Calculations on orthorhombic Pd3GaAs (Pmc2_1, No. 26) with DFT (r2SCAN) yield a 4d-projected electron count per Pd site in the occupied bands of 9.2, a band center ε_4d − EF of occupied Pd states of -3.40 eV, a 4s-projected electron count per Ga site in the occupied bands of 1.2, a band center ε_4s − EF of occupied Ga states of -6.83 eV, a 4p-projected electron count per Ga site in the occupied bands of 2.0 and a band center ε_4p − EF of occupied Ga states of -3.69 eV.
With r²SCAN+rVV10, we obtain for tetragonal Tl9InTe6 (I4/m, No. 87) a 5s-projected electron count per Te site in the occupied bands of 1.7, a band center ε_5s − EF of occupied Te states of -10.77 eV, a 5p-projected electron count per Te site in the occupied bands of 4.3 and a band center ε_5p − EF of occupied Te states of -2.12 eV.
Calculations on La2In3Sn (Pmm2) with DFT (r2SCAN) yield a 5d-projected electron count per La site in the occupied bands of 2.1, a band center ε_5d − EF of occupied La states of -1.69 eV, a 4f-projected electron count per La site in the occupied bands of 0.1, a band center ε_4f − EF of occupied La states of -1.41 eV, a 5s-projected electron count per In site in the occupied bands of 1.0 and a band center ε_5s − EF of occupied In states of -6.34 eV.
Calculations on orthorhombic Cu2RhGe (Fmmm, No. 69) with DFT (r2SCAN) yield a 4p-projected electron count per Ge site in the occupied bands of 3.0 and a band center ε_4p − EF of occupied Ge states of -4.83 eV.
With DFT (r2SCAN), we obtain for tetragonal YMgSn2 (P4/mmm, No. 123) a 4d-projected electron count per Y site in the occupied bands of 2.5, a band center ε_4d − EF of occupied Y states of -2.49 eV, a 5s-projected electron count per Sn site in the occupied bands of 1.5, a band center ε_5s − EF of occupied Sn states of -7.51 eV, a 5p-projected electron count per Sn site in the occupied bands of 3.0 and a band center ε_5p − EF of occupied Sn states of -2.86 eV.
With DFT (r2SCAN), we obtain for tetragonal Mn2Ir5SnB2 (P4/mbm, No. 127) a 5p-projected electron count per Sn site in the occupied bands of 2.8, a band center ε_5p − EF of occupied Sn states of -5.24 eV, a 2p-projected electron count per B site in the occupied bands of 2.6 and a band center ε_2p − EF of occupied B states of -5.75 eV.
Calculations on monoclinic YAg2Te3 (C2/m, No. 12) with r²SCAN+rVV10 yield a 4d-projected electron count per Ag site in the occupied bands of 9.8, a band center ε_4d − EF of occupied Ag states of -4.17 eV, a 4d-projected electron count per Y site in the occupied bands of 2.0, a 5s-projected electron count per Te site in the occupied bands of 1.8, a band center ε_5s − EF of occupied Te states of -10.72 eV and a 5p-projected electron count per Te site in the occupied bands of 4.5.
Calculations on monoclinic RhAsP (P2_1, No. 4) with DFT (r2SCAN) yield a 4d-projected electron count per Rh site in the occupied bands of 8.1, a VBM-referenced center of mass of the occupied Rh 4d partial DOS of -3.40 eV, a 4s-projected electron count per As site in the occupied bands of 1.7, a VBM-referenced center of mass of the occupied As 4s partial DOS of -11.20 eV, a 4p-projected electron count per As site in the occupied bands of 3.3 and a VBM-referenced center of mass of the occupied As 4p partial DOS of -3.71 eV.
With DFT (r2SCAN), we obtain for orthorhombic Co6Al5Ge (Cmmm, No. 65) a 3d-projected electron count per Co site in the occupied bands of 8.1, a band center ε_3d − EF of occupied Co states of -2.07 eV, a 3p-projected electron count per Al site in the occupied bands of 2.3, a band center ε_3p − EF of occupied Al states of -4.55 eV, a 4s-projected electron count per Ge site in the occupied bands of 1.2 and a band center ε_4s − EF of occupied Ge states of -10.31 eV.
With DFT (r2SCAN), we obtain for orthorhombic Rh6AuGa5 (Cmmm, No. 65) a 4p-projected electron count per Ga site in the occupied bands of 2.0 and a band center ε_4p − EF of occupied Ga states of -4.45 eV.
With DFT (r2SCAN), we obtain for ScAuAl (P-62m) a 3d-projected electron count per Sc site in the occupied bands of 1.8, a band center ε_3d − EF of occupied Sc states of -2.14 eV, a 5d-projected electron count per Au site in the occupied bands of 9.5, a band center ε_5d − EF of occupied Au states of -5.68 eV, a 3p-projected electron count per Al site in the occupied bands of 2.6 and a band center ε_3p − EF of occupied Al states of -3.10 eV.
Calculations on trigonal EuMg5As4 (P-3m1, No. 164) with DFT (r2SCAN) yield a 5d-projected electron count per Eu site in the occupied bands of 1.5, a 4f-projected electron count per Eu site in the occupied bands of 6.9, a band center ε_4f − EF of occupied Eu states of -0.30 eV, a 4s-projected electron count per As site in the occupied bands of 1.7, a band center ε_4s − EF of occupied As states of -11.44 eV and a 4p-projected electron count per As site in the occupied bands of 4.8.
With DFT (r2SCAN), we obtain for tetragonal ZrPd5Zn (P4/mmm, No. 123) a 4d-projected electron count per Zr site in the occupied bands of 2.8, a band center ε_4d − EF of occupied Zr states of -2.87 eV, a 4d-projected electron count per Pd site in the occupied bands of 9.4, a band center ε_4d − EF of occupied Pd states of -2.64 eV, a 3d-projected electron count per Zn site in the occupied bands of 10 and a band center ε_3d − EF of occupied Zn states of -6.78 eV.
Calculations on monoclinic Tl3La2NdSe6 (C2/m, No. 12) with r²SCAN+rVV10 yield a 5d-projected electron count per Nd site in the occupied bands of 1.8, a 4p-projected electron count per Se site in the occupied bands of 4.6 and a VBM-referenced center of mass of the occupied Se 4p partial DOS of -2.21 eV.
With DFT (r2SCAN), we obtain for orthorhombic ZrZnAl (Imma, No. 74) a 4d-projected electron count per Zr site in the occupied bands of 3.3, a band center ε_4d − EF of occupied Zr states of -1.54 eV, a 3d-projected electron count per Zn site in the occupied bands of 9.9, a band center ε_3d − EF of occupied Zn states of -7.44 eV, a 3p-projected electron count per Al site in the occupied bands of 2.8 and a band center ε_3p − EF of occupied Al states of -3.21 eV.
Calculations on tetragonal YIr2Ge2 (I4/mmm, No. 139) with DFT (r2SCAN) yield a 4p-projected electron count per Ge site in the occupied bands of 2.9 and a band center ε_4p − EF of occupied Ge states of -4.68 eV.